DFT results

gas-phase CO⁺ formation via e⁻ + Fe(C4H6)(CO)2 → Fe(C4H6)(CO) + CO⁺ + 2e⁻, ligand: butadiene | PBE0-D3(BJ)//ωB97X-D3(BJ) (remark: not checked against measurements; a ground state's spin is unsure) | thermochemical threshold energy at 0 K 15.19 eV
amorphous mixed oxide of indium, gallium and zinc in the atomic proportions 3:1:2, O atom (bonded to 2 In and 2 Zn; 3.37 Å from the defect) (the lower in shift of 2 such) at an O vacancy holding one H (charge +1; as H on metal; the missing O was bonded to 3 In; nearest metals In at 2.1 Å, In at 2.2 Å, In at 2.6 Å, Zn at 3.3 Å and Zn at 3.5 Å) | r2SCAN (remark: not checked against measurements; a learned potential made the glass; without the cell's charged background, about 0.2 eV higher per unit of positive charge; with the core hole its sign may differ) | initial-state O 1s binding-energy shift (relative to its element's mean in the defect-free film) -0.12 eV | initial-state O 1s binding-energy shift (relative to the same atom without the defect) -0.05 eV
polar Pca2₁ phase of ZrO2 with 6.25 cat.% La and compensating vacancies on 1.56% of O sites, one Zr30La2O63 quasi-random supercell as a single-domain (001) film, equibiaxial strain of +3%, Voigt axes set with 1 on the long axis and 3 on the polarization vector counted from the fluorite structure | r2SCAN+rVV10 (remark: not checked against measurements) | piezoelectric constant d33,f of a clamped film (along its normal) -8.81 pm/V
Ni5Al3 [Cmmm], Al content 0.2 at.% above stoichiometry, b axis longer than a | PBEsol + transition-state theory with r2SCAN vibrations (remark: the same calculation in r2SCAN missed its lab check on diffusion in compounds; a lower path may exist) | Arrhenius activation energy at 300 °C of the net-transport (not tracer) diffusivity of Al (along c) 2.78 eV | log10 of the net-transport (not tracer) diffusivity of Al in cm²/s at 100 °C (along c) -39.6 | log10 of the net-transport (not tracer) diffusivity of Al in cm²/s at 300 °C (along c) -26.9 | log10 of the net-transport (not tracer) diffusivity of Al in cm²/s at 400 °C (along c) -23.1